Calculated properties

Calculations on cubic TiCoF6 (space group Fm-3m) (-3% isotropic strain within the (001) plane) with AM05 (remark: not the ground state) yield a net moment of 0.4 μB/atom.

With DFT-LDA, we obtain for orthorhombic MnCrO4 (space group Cmmm) (P = 5 GPa) a net moment of 0.1 μB/atom. As measured, Mn0.5Cr0.5O2 (alloy, orthorhombically distorted rutile, CaCl2 type, Pnnm) at ambient pressure has a saturation moment per atom of 0.107 μB.

Calculations on cubic RuNi2Ge (space group Fm-3m) with MS2 (remark: doubtful) yield a net moment of 0.2 μB/atom.

Calculations on Ba2OsGaO6 (space group Fm-3m) with DFT-LDA (remark: not the ground state) yield a net moment of 0.2 μB/atom.

With GGA-PBE, we obtain for cubic Ni3CdO4 (space group Pm-3m) (under uniaxial strain of -0.5% in the [111] direction) (remark: doubtful) a net moment of 0.7 μB/atom.

With DFT-LDA, we obtain for monoclinic NiCo2Fe3 (space group P2/m) (-1% isotropic strain within the (100) plane) a net moment of 2.0 μB/atom.

Calculations on hexagonal VTi6SiC4 (space group P-6m2) with SCAN yield a net moment of 0.1 μB/atom.

Calculations on orthorhombic Al3Ru2Ti3 (space group Pmm2) (under uniaxial strain of -0.8% in the [100] direction) with GGA-PBE yield a net moment of 0.1 μB/atom.

Calculations on orthorhombic MnTe (space group Cmc2_1) with RPBE yield a net moment of 0.0 μB/atom.

With r²SCAN, we obtain for a sheet of H2MnO2 (ε_biax = +2% in plane) a net moment of 1.0 μB/atom.

With PBE+U, we obtain for EuAuIn4 (space group Cmcm) a net moment of 1.2 μB/atom.

With GGA-PBE, we obtain for orthorhombic Ni4PbSrO6 (space group Cmmm) a net moment of 0.1 μB/atom.